DFT results

crystal, space group, case, method, remark, result
unmodified rhodium (111), -, "ordered monolayer of the phosphonic acid C6H7O3P (R-PO(OH)2 → RPO3H* + ½ H2, R = phenyl)", rev-vdW-DF2, this kind of calculation missed its lab check, "packing density with the lowest energy per molecule (out of 3.22, 4.02 and 4.6) 4.02 molecules/nm²"
reaction (CH3)3CNH2* → CH3C(CH2)(CH3)NH2* + H* on Ru(0001) precovered with 1.3 hfac per nm², -, "1.59 nm² cell, hfac: hexafluoroacetylacetonate", rev-vdW-DF2, this method missed its lab check on clean surfaces' barriers, activation barrier from the adsorbed reactant 0.51 eV
antimony(III) telluride (Sb2Te3), -, "recoiling Sb atom, tetradymite structure, PKA bonded to 6 Te, 140-atom supercell at 0 K, r2SCAN+rVV10 lattice, recoil along [-1 0.39 0.61 0.14], 19° from the nearest bond direction, impact parameter 1.0 Å with the Te atom 2.8 Å ahead, single trajectory at 20.6 eV recoil energy", r2SCAN molecular dynamics, -, potential energy over the perfect crystal's (at 77.94 fs) 8.89 eV; potential energy over the perfect crystal's (at 114.58 fs) 9.84 eV; potential energy over the perfect crystal's (at 170.48 fs) 11.81 eV; potential energy over the perfect crystal's (at 259.51 fs) 14.73 eV; potential energy over the perfect crystal's (at 387.01 fs) 12.04 eV; potential energy over the perfect crystal's (at 574.51 fs) 9.90 eV
hydroxylated α-Al2O3(0001) with a bridging OH density of 15.3 nm⁻², -, "band of the antisymmetric C-H stretch of CH3 bonded to C (mixed with the antisymmetric C-H stretch of CH2 bonded to C and Zn; 2 modes per cell) at the reacting site after the step O-SiMe3* + ZnEt2 → O-ZnEt* + SiMe3Et (earlier: SiMe3(NMe2) binds at O-H and loses NMe2 as HNMe2), cell area 1.4 nm²", r2SCAN+rVV10, such values missed their lab check in r2SCAN+rVV10; the product may have lower forms, harmonic wavenumber (intensity-weighted mean) 3034 cm-1; anharmonic wavenumber (Morse estimate) 2902 cm-1; harmonic wavenumber with D in place of H 2245 cm-1
Σ13 (320)[001] symmetric tilt grain boundary in fcc Cu, -, "tension ⊥ GB, T = 0 K, fixed lateral cell, 50-site bicrystal, min. width 3.6 Å, GB–GB distance 13 Å, E_cut 450 eV, ε vs. clean bicrystal length, tension > 0", PBEsol, -, normal stress (at 18% strain) 20.0 GPa
clean GaAs(111)A-2×2, -, "reaction Si2H6(g) → SiH3* + SiH3* (dissociative adsorption; SiH3 goes to the Ga atom and SiH3 to the As atom) at two bonded surface atoms (bare Ga and bare As), 1.66 nm² cell", transition-state theory on rev-vdW-DF2//r2SCAN+rVV10, r2SCAN+rVV10 missed its lab check on barriers, "log10 of the rate of crossing the barrier in s⁻¹ (from the gas at 1 Torr, per free site, 400 °C) -8.9; log10 of the rate of crossing the barrier in s⁻¹ (from the gas at 1 Torr, per free site, 550 °C) -6.9; log10 of the rate of crossing the barrier in s⁻¹ (from the gas at 1 Torr, per free site, 700 °C) -5.6; log10 of the rate constant of crossing the barrier in s⁻¹ (from the adsorbed state, 400 °C) -0.6; log10 of the rate constant of crossing the barrier in s⁻¹ (from the adsorbed state, 550 °C) 1.6; log10 of the rate constant of crossing the barrier in s⁻¹ (from the adsorbed state, 700 °C) 3.2"
"hydroxylated monoclinic HfO2(-111), with 2.3 terminal OH and 2.3 bridging OH per nm²", -, "reaction O-H* + BCl3 → O-BCl2* + HCl (first ligand exchange), 1.31 nm² cell", HSE06-D3(BJ)//r2SCAN+rVV10, not checked against measurements, "reaction energy (from the separated reactants to the separated products) -1.23 eV; reaction energy (from the separated reactants to the separated products, at the best site found) -2.40 eV; reaction energy (from the separated reactants to the adsorbed products, before desorption) -1.85 eV; desorption energy of the gaseous product 0.62 eV"
AlGaSb2, "P-4m2, No. 115", "Sc dopant on an Al site, ordered alloy, chemical potentials referenced to the elemental phases", rev-vdW-DF2 with HSE06 band edges, not checked against measurements, formation energy with Fermi level in mid gap 0.07 eV; most stable charge with Fermi level in mid gap 0.00 e